Simulation summary

DFT-PBEsol predicts that hexagonal As1 Ge1 K1 (P63mc, no. 186) (remark: without LO-TO splitting) has an ω_max(Γ) of 262 cm-1.
SevenNet-0 (machine-learned potential) gives D019 Fe3Sn (P63/mmc) (+3.6% shear strain between [11-20] and [0001]) (remark: without LO-TO splitting) an ω_max(Γ) of 210 cm-1.
DFT-PBEsol gives rhombohedral Hg1 Mg1 S2 (R-3m, no. 166) (at a pressure of 2 GPa) (remark: without LO-TO splitting) an ω_max(Γ) of 395 cm-1.
DFT-PBEsol gives orthorhombic Hf1 N2 Pt3 Zr4 (Fmmm, no. 69) (remark: without LO-TO splitting) an ω_max(Γ) of 743 cm-1.
MACE-MPA-0 (machine-learned potential) predicts that cubic Au7 Si1 (Fm-3m, no. 225) (remark: without LO-TO splitting) has an ω_max(Γ) of 139 cm-1.
DFT-r2SCAN predicts that rhombohedral Cd3 Mg1 Se4 (R3m, no. 160) (cell parameters taken from MgCd3S4) (remark: without LO-TO splitting) has an ω_max(Γ) of 349 cm-1.
PET-OMAD-S (machine-learned potential) gives rhombohedral Ca2 Cl1 P1 (R-3m, no. 166) (remark: without LO-TO splitting) an ω_max(Γ) of 275 cm-1.
DFT-PBEsol predicts that Sr4SSe3 (Pmmm) (remark: without LO-TO splitting) has an ω_max(Γ) of 205 cm-1.